Computed values

- LiI [P63mc], Br substituting for I, 1 in 18: PBEsol a-axis length 4.495 Å, unit cell dimension c 7.259 Å, average distance from the dopant site to its 4 nearest neighbors 2.561 Å, relative variation of the volume per atom -1.351 %
- tetragonal B1 Ni2 [No. 140], (100) surface plane, 4.9 Å thick: r2SCAN WF 4.35 eV
- cubic Be1 Co2 Si1 [No. 225], (110) surface plane, 5.6 Å thick: PBEsol surface energy σ 2.68 J/m2
- tetragonal Al3 As2 P1 [No. 119], (100) surface plane, 8.0 Å thick: HSE06@PBE VBM depth below vacuum 5.88 eV
- ScInN2 [R-3m], (10-10) surface, 4.7 Å film: PBE WF 3.60 eV
- rhombohedral Cd4 Cs1 P3 [No. 166], (11-20) surface plane, 10.9 Å thick: HSE06 theoretical band gap 0.80 eV
- rhombohedral C2 Zr3 [No. 167], N atom occupying a C lattice site, with 6.25% nitrogen: r2SCAN density of states within about 0.4 eV of the Fermi energy 0.574 states/eV per atom
- pyrochlore La2Hf2O7 [Fd-3m]: MACE-MPA-0 (machine-learned potential) cell volume per atom 14.3 Å³ per atom